{"formula": "trigonal tellurium", "case": "substitutional C, dopant-favourable growth limit, (Δμ_C, Δμ_Te) = (0, 0) eV with respect to the elements", "xc": "r2SCAN+rVV10 with HSE06 band edges", "remark": "an unsure finite-size correction; not checked against measurements", "energy of formation for net charge 0 with the electron chemical potential at the VBM [eV]": 4.28, "energy of formation for net charge -1 with the electron chemical potential at the VBM [eV]": 4.52, "energy of formation for net charge -2 with the electron chemical potential at the VBM [eV]": 4.88, "defect formation energy with EF halfway between the VBM and CBM [eV]": 4.21}
{"formula": "PZT 50/50 (Pb2ZrTiO6)", "sg": "No. 160", "case": "substitutional W on the Ti site, dopant-favourable growth limit, (Δμ_W, Δμ_Ti) = (-2.56, -5.26) eV with respect to the elements", "xc": "r2SCAN with HSE06 band edges", "remark": "not checked against measurements", "energy of formation for net charge +2 with the electron chemical potential at the VBM [eV]": -4.46, "energy of formation for net charge +1 with the electron chemical potential at the VBM [eV]": -1.49, "energy of formation for net charge 0 with the electron chemical potential at the VBM [eV]": 1.71, "defect formation energy with EF halfway between the VBM and CBM [eV]": -0.58}
{"formula": "GeSi3", "sg": "No. 115", "case": "substitutional vanadium on the Ge site, atomically ordered alloy, growth limit most favourable to defect formation, vanadium and germanium chemical potentials of -1.39 and 0 eV, respectively, measured from the elements", "xc": "r2SCAN with HSE06 band edges", "remark": "the defect may not keep this charge in a larger cell; not checked against measurements", "energy of formation for net charge +1 with the electron chemical potential at the VBM [eV]": 4.67}
{"formula": "hexagonal boron nitride", "case": "Au at an interstitial site, best-case growth conditions for incorporation, μ_Au = 0 eV with the elemental standard state as zero", "xc": "r2SCAN+rVV10 with HSE06 band edges", "remark": "a lower state may be missing; the defect may not keep this charge in a larger cell; an unsure finite-size correction; not checked against measurements", "energy of formation for net charge +2 with the electron chemical potential at the VBM [eV]": 2.76}